First-principles data

Crystal, Symmetry, Case, Theory, Remark, Result
Ta₂N, "P3̄m1, no. 164", "free-standing [101̄0] nanowire (d = 0.62 nm), 12 atoms per repeat, as Ta8N4", RPBE on rescaled r2SCAN geometries, -, density of states at the Fermi level 0.776 states/(eV atom)
amorphous ZrSiO4, -, "reaction Si-O + NH3 → Si-NH2 + H-O of one molecule with one Si-O bond, at one 1.64 Å bond picked as typical, with the attacked Si bonded to 4 O, and the leaving O to 2 Si at an angle of 120° to the bond", r2SCAN+rVV10, this method missed its lab check on reaction energies; a learned potential made the glass; other bonds change too; the search is unsure in glasses with a metal, "reaction energy (from the free gas and the empty glass, negative if favourable) 0.93 eV"
Ga₂O₃ (amorphous), -, "O atom (bonded to 2 Ga; to 3 Ga without the defect; 2.72 Å from the defect) at an O vacancy (charge 0; the missing O was bonded to 3 Ga; nearest metals Ga at 1.4 Å, Ga at 1.5 Å, Ga at 2.3 Å, Ga at 3.3 Å and Ga at 3.3 Å)", LAK on r2SCAN geometries, such values missed their lab check; a learned potential made the glass, quadrupole coupling C_Q of ¹⁷O 4.00 MHz
Na_i in amorphous W₅₀Si₂₀N₃₀, -, "relaxed from the largest voids, mean over sites", r2SCAN meta-GGA, not checked against measurements; a learned potential made the glass; the glass settled further at some sites, solution energy (against bulk Na) 0.42 eV